At the ωB97M(2)//PBE0-D3(BJ) level, the gas-phase reaction W(NEt2)6 + NH3 → W(NH2)(NEt2)5 + HNEt2 (remark: not checked against measurements; the barrier from the reactants' complex may be much higher) shows a single-step enthalpy barrier at 298 K from separated reactants of 283.2 kJ/mol. At the ωB97M-V//PBE0-D3(BJ) level, the gas-phase reaction Al(CH3CH(CH2)CH3)2(hfac) → Al(CH3CH(CH2)CH3)(hfac)(CH3) + CH3CHCH2 (hfac: hexafluoroacetylacetonate) (remark: this method missed its lab check on main-group barriers) shows an activation enthalpy of an individual reaction step at 298 K of 226.4 kJ/mol. According to CCSD(T)//ωB97X-D3(BJ), the gas-phase abstraction RhCl3 + H → RhCl2 + HCl (remark: the same calculation in ωB97M-V missed its lab check on activation energies; a ground state's spin is unsure; a large T1 diagnostic; its basis overbinds saddles with such heavy atoms, so the barrier is probably too low) has an enthalpy of activation at 298 K (doublet pathway, from separated reactants) of -209.6 kJ/mol. At the PW6B95-D3(BJ)//ωB97X-D3(BJ) level, the gas-phase oxidative addition of NH3 to RhH(CO)3 to form RhH2(NH2)(CO)3 (remark: the same calculation in ωB97M-V missed its lab check on activation energies) shows an enthalpic barrier at 298 K from infinitely separated reactants along the singlet reaction path of 161.4 kJ/mol. According to ωB97M-V//PBE0-D3(BJ), the gas-phase reaction ZrCp2Me2 + NH3 → ZrCp2Me(NH2) + CH4 (remark: not checked against measurements; the barrier from the reactants' complex may be much higher) has a single-step enthalpy barrier at 298 K from separated reactants of 71.1 kJ/mol, a Δ‡G (one step, 298 K, 1 bar, from separated reactants) of 120 kJ/mol, a Δ‡G (one step, 500 K, 1 bar, from separated reactants) of 153 kJ/mol and a Δ‡G (one step, 700 K, 1 bar, from separated reactants) of 186 kJ/mol. At the PBE0-D3(BJ) level, the gas-phase reaction Zr(MeCp)(NMe2)3 → Zr(MeCp)H(NMe2)2 + MeN=CH2 (remark: not checked against measurements) shows a single-step barrier height in enthalpy at 298 K of 190.2 kJ/mol and a single-step entropy of activation, ΔS‡, at 298 K and 1 bar of -29 J/(mol K). According to ωB97M(2)//PBE0-D3(BJ), the gas-phase reaction W(NtBu)2(NMe2)2 + HF → W(NtBu)2F(NMe2) + HNMe2 (remark: not checked against measurements; the reactants first form a complex; the barrier from the reactants' complex may be much higher) has a single-step enthalpy barrier at 298 K from separated reactants of -26.9 kJ/mol. According to PBE0-D3(BJ), the gas-phase reaction Ti(C5Me5)(OMe)3 + HF → Ti(C5Me5)F(OMe)2 + MeOH (remark: not checked against measurements; the reactants first form a complex; the barrier from the reactants' complex may be much higher) has a single-step enthalpy barrier at 298 K from separated reactants of -26.0 kJ/mol and a S(TS) − ΣS(separated reactants) at 298 K and 1 bar, one step of -169 J/(mol K). According to r2SCAN-D4//ωB97X-D3(BJ), the gas-phase reaction SiCl3(CH2CH2CH3) + Si(OOH)(OSiH3)3 → Si(OSiH3)3(OOSiCl2(CH2CH2CH3)) + HCl (second reactant: a molecular model of a hydroperoxide; surface modeled: silica) (remark: not checked against measurements) has an enthalpic barrier at 298 K from infinitely separated reactants along the singlet reaction path of 73.1 kJ/mol. At the RPBE//PBE0-D3(BJ) level, the gas-phase reaction BHCl2 → BCl + HCl (remark: the same calculation in ωB97M-V missed its lab check on main-group barriers; the saddle lies below the separated products) shows an activation enthalpy of an individual reaction step at 298 K of 316.7 kJ/mol. At the ωB97M-V//ωB97X-D3(BJ) level, the gas-phase reaction Ru(EtCp)2 + Si(NH2)4 → Ru(NHSi(NH2)3)(EtCp) + EtCpH (second reactant: a molecular model of an amino group; surface modeled: silicon nitride; EtCpH: 1-ethylcyclopentadiene) (remark: not checked against measurements; the saddle lies below the separated products; another of the model's groups binds in the highest saddle, which may lie too low) shows an enthalpic barrier at 298 K from infinitely separated reactants along the singlet reaction path of 195.0 kJ/mol. According to PW6B95-D3(BJ)//ωB97X-D3(BJ), the gas-phase reaction Al(CH3)3 + SiH(NH2)3 → AlH(CH3)2 + Si(CH3)(NH2)3 (second reactant: a molecular model of a hydride on nitride; surface modeled: silicon nitride) (remark: not checked against measurements; another of the model's groups binds in the highest saddle, which may lie too low) has an enthalpic barrier at 298 K from infinitely separated reactants along the singlet reaction path of 27.3 kJ/mol.